Within r2SCAN, averaged at 300 K, InSnSeBr in Pmn21 is found to have an average hole effective mass of 0.40 m0. Within a calculation of effective masses (r2SCAN on HSE06's structure, without spin-orbit coupling), BaCuSbSe3 in Cmcm is found to have an average hole effective mass of 0.30 m0, a m*_DOS,e of 1.28 m0, an electron effective mass in the lightest direction of 0.11 m0, a heaviest principal electron mass of 3.75 m0, an energy separation to the next conduction band at the CBM of 0.07 eV and a hole DOS mass of 0.48 m0. V2O5 in Cmcm was studied in r2SCAN+rVV10, averaged at 300 K, where its average hole effective mass equals 2.78 m0. hexagonal Ge2Sb2Te5 in P-3m1 was studied in r2SCAN+D4, averaged at 300 K, where its average hole effective mass equals 0.11 m0. YIn(AsO4)2 in I-4m2 was studied in a calculation of effective masses (r2SCAN on HSE06's structure, without spin-orbit coupling), where its average hole effective mass equals 3.38 m0, its m*_DOS,e equals 0.37 m0, its electron effective mass in the lightest direction equals 0.36 m0, its heaviest principal electron mass equals 0.39 m0, its energy separation to the next conduction band at the CBM equals 2.97 eV and its hole DOS mass equals 5.63 m0. Within r2SCAN, averaged at 300 K, Ba2BiTaO6 in R-3 is found to have an average hole effective mass of 0.44 m0. Within r2SCAN, averaged at 300 K, Al2GeI8 in C2/m is found to have an average hole effective mass of 1.98 m0. Within r2SCAN, averaged at 300 K, edgarbaileyite (Hg6Si2O7) is found to have an average hole effective mass of 0.89 m0.